TaMnSi (Pnma, #62) by r²SCAN => ΔE_f -0.57 eV/atom